* La$_{3}$Pd$_{3}$Ge, film with its surfaces parallel to the (010) planes, about 9 Å thick (on the ordered crystal's own axes), with Y for the outermost La: DFT-PBEsol workfunction 3.51 eV
* Ir$_{2}$Co$_{3}$ [I4/mmm]: PBEsol+DMFT largest long-lived d-shell local moment in the paramagnetic state 1.104 Bohr magnetons, highest instantaneous on-site magnetic moment of the d electrons 1.705 Bohr magnetons, effective mass enhancement 2.375
* CaO$_{4}$Cl$_{2}$, two-dimensional (2D) nanosheet: DFT-r2SCAN CBM depth below vacuum 1.61 eV
* Au4Cu3In [C2/m], neutral Cu-on-Au antisite, 32-atom cell, from the pure elements: DFT-HSE06 (remark: doubtful: it includes the strain energy of another functional's geometry) ΔE$_{f}$ 0.20 eV
* PdCu$_{6}$ [P4/mmm]: DFT-PBEsol N(E) within ~0.4 eV of E$_{F}$ 0.315 states/eV per atom
* chalcopyrite zinc tin arsenide [I-42d], Se substituting for Zn (Se$_{\mathrm{Zn}}$), 1 in 10: MS-PBEl (remark: doubtful: it includes the strain energy of another functional's geometry) ΔE$_{sub}$ 2.11 eV
* TiPt4Ni3Si8 [Pm]: DFT-PBEsol N(E) within ~0.4 eV of E$_{F}$ 0.416 states/eV per atom
* (100) CaNiAsN surface [P4/nmm], 3.7 Å film: DFT-r2SCAN ionization energy 3.29 eV
* Sn$_{2}$OF$_{5}$ [C2/m], Br substituting for O (Br$_{\mathrm{O}}$), 1 in 4: DFT-HSE06 ΔE$_{sub}$ 4.67 eV
* ScInO [R-3m]: DFT-PBEsol lowest zone-center optical phonon frequency (negative if imaginary) 40.67 cm^-1
* Na$_{3}$CrO$_{4}$ [I-42m]: GAM net magnetization 0.12 Bohr magnetons per atom
* ordered PtS$_{0.75}$Se$_{1.25}$, two-dimensional (2D) nanosheet: DFT-r2SCAN (remark: doubtful) ionization energy 6.03 eV